First-principles data

r2SCAN+U predicts that Ce2 Cl2 F1 N1 (Ibam) has an elastic stiffness constant C44 of 28.5 GPa, an elastic stiffness constant C55 of 35.3 GPa and an elastic stiffness constant C66 of 26.0 GPa.

r2SCAN meta-GGA gives Ac3 Ag1 Hg2 (Cmmm) an interband ε_2 at 3 eV of 7.9 and an interband ε_2 at 5 eV of 3.3.